Q: What does PBE+D3(BJ) give for Sn4Se5S3 (Cm)?
A: The energy of formation is -0.4 eV per atom.

When PbSe (clausthalite, Fm-3m) is measured, the formation enthalpy is -100 kJ/mol (298.15 K).
Q: What does rev-vdW-DF2 give for PbSe (Cmcm)?
A: The energy of formation is -0.5 eV per atom.

Task: estimate the PET-OMat-S (machine-learned potential) result for Au2ClI (R-3m).
Answer: energy of formation 0.0 eV per atom

Q: What does DFT (PBE) give for IrAg (R-3m)?
A: The energy of formation is 0.4 eV per atom.

Task: estimate the DFT (PBEsol) result for stannite-type Cu₂CdSiTe₄.
Answer: energy of formation -0.1 eV per atom

Q: What does MACE-MPA-0 (machine-learned potential) give for Lu2SbBi (R-3m)?
A: The energy of formation is -0.9 eV per atom.

Q: What does optB88-vdW give for Sr6GaN5 (P63/mcm) (remark: doubtful: it includes the strain energy of another functional's geometry)?
A: The energy of formation is -1.1 eV per atom.

Q: What does PBE+U give for K₃BiV₂O₈ (P3̄m1)?
A: The energy of formation is -2.3 eV per atom.

Task: estimate the RPBE result for TaNbN₂ (P6̄m2) (remark: doubtful: it includes the strain energy of another functional's geometry).
Answer: energy of formation -1.0 eV per atom

Q: What does DFT (PBE) give for CoNi₂Cu₂ (R3m) (remark: doubtful: it includes the strain energy of another functional's geometry)?
A: The energy of formation is 0.1 eV per atom.

Task: estimate the PBE+U result for NaVFeF₇ (Cmcm).
Answer: energy of formation -2.9 eV per atom

Task: estimate the MACE-MPA-0 (machine-learned potential) result for H-phase Ti₂CS.
Answer: energy of formation -1.3 eV per atom

Q: What does r2SCAN+D3(BJ) give for Sr₂OsGaO₆ (Fm3̄m) (remark: not the ground state; doubtful: it includes the strain energy of another functional's geometry)?
A: The energy of formation is -2.3 eV per atom.

Task: estimate the DFT (PBE) result for Cu₂MgHfO₄ (P3̄m1).
Answer: energy of formation -1.8 eV per atom

Task: estimate the PBE+D3(BJ) result for CdCaAsCl (P6̄m2).
Answer: energy of formation -1.1 eV per atom

Q: What does revTPSS give for BaPbTi₂O₆ (I4mm)?
A: The energy of formation is -2.8 eV per atom.

Task: estimate the r2SCAN meta-GGA result for BaSrGe₂O₆ (P4/mmm) (remark: doubtful: it includes the strain energy of another functional's geometry).
Answer: energy of formation -2.4 eV per atom

As measured, ScHO2 (orthorhombic) has a formation enthalpy of -1093.3 kJ/mol, or -2.8328 eV/atom (298 K).
Q: What does rev-vdW-DF2 give for ScHO2 (P63/mmc)?
A: The energy of formation is -2.7 eV per atom.

Q: What does DFT (PBEsol) give for InBN₂ (P3m1)?
A: The energy of formation is 0.1 eV per atom.

Q: What does PW91 give for Li₂Ni₂CS (P4mm) (remark: doubtful: it includes the strain energy of another functional's geometry)?
A: The energy of formation is -0.3 eV per atom.

Q: What does TPSS give for Y₃Sc₄N₇ (R3m) (remark: doubtful: it includes the strain energy of another functional's geometry)?
A: The energy of formation is -1.9 eV per atom.

Q: What does r2SCAN meta-GGA give for AlB2-type ThNi₂?
A: The energy of formation is -0.4 eV per atom.

Q: What does MACE-MPA-0 (machine-learned potential) give for ScMn2 (P63/mmc)?
A: The energy of formation is -0.2 eV per atom.

Task: estimate the MACE-MPA-0 (machine-learned potential) result for an ultrathin sheet of In₃TeSeS.
Answer: energy of formation -0.5 eV per atom

Q: What does DFT (PBEsol) give for Sc₃Al₂GaN₆ (C2/m)?
A: The energy of formation is -1.4 eV per atom.

Task: estimate the DFT (PBEsol) result for an ultrathin sheet of WMo₃S₁₂.
Answer: energy of formation -0.2 eV per atom

Task: estimate the DFT (PBE) result for Sr2AlNbO6 (P4/mmm) (remark: doubtful: it includes the strain energy of another functional's geometry).
Answer: energy of formation -2.9 eV per atom

Q: What does DFT-LDA give for Cs₂GeF₆ (Fm3̄m)?
A: The energy of formation is -3.0 eV per atom.

Q: What does MACE-MPA-0 (machine-learned potential) give for MgCdZn₈O₁₀ (P3m1)?
A: The energy of formation is -1.6 eV per atom.

As measured, ScAl2 (Fd-3m) has a formation enthalpy of -141.6 kJ/mol, or -0.4892 eV/atom (reaction calorimetry).
Task: estimate the SCAN result for C15 ScAl₂ (remark: doubtful: it includes the strain energy of another functional's geometry).
Answer: energy of formation -0.5 eV per atom

Task: estimate the MACE-MPA-0 (machine-learned potential) result for Ge₆Sn₂Se₇Te (Pm).
Answer: energy of formation -0.3 eV per atom

Task: estimate the MACE-MPA-0 (machine-learned potential) result for MnZnTe₂ (P6̄m2).
Answer: energy of formation -0.2 eV per atom